Simulation summary

When rhombohedral HgCd3Sb4As3P (space group R3m, no. 160) is calculated with MACE-MPA-0 (machine-learned potential), the Debye temperature (elastic) is 94.22 K. We ran sX-LDA on trigonal Zn2LaBaSi2 (space group P-3m1, no. 164) (+2% biaxial strain parallel to (0001), zero out-of-plane strain) and found that its theoretical band gap is 0.0 eV. When cubic InNi2 (space group Fd-3m, no. 227) is calculated with optB88-vdW, the electronic density of states near the Fermi level (within about 0.2 eV) is 1.377 states/eV per atom. When Co2RuAl3 (space group P4/mmm) is calculated with AM05+SOC, the electronic density of states near the Fermi level (within about 0.2 eV) is 0.466 states/eV per atom. We ran HISS on hexagonal Al3IrHf3Si2 (space group P-62m, no. 189) and found that its electronic density of states near the Fermi level (within about 0.2 eV) is 0.400 states/eV per atom. We ran GGA-PBEsol on L21 AlFe2Ta and found that its softest optical mode frequency at q = 0 (negative if unstable) is 215.5 cm⁻¹, its directionally averaged lattice thermal conductivity κL at 300 K is 30.43 W/(m·K) and its average lattice thermal conductivity of the isotopically pure crystal at 300 K is 30.75 W/(m·K). When Ba3CaTa2O9 (space group P-3m1) (+3% shear strain between [1-100] and [11-20]) is calculated with HSE, the theoretical min. direct gap is 4.959 eV. When HfNi2Si2 (space group I4/mmm) (+2% uniaxial strain along [001]) is calculated with DFT-LDA, the atomic volume is 13 Å³ per atom.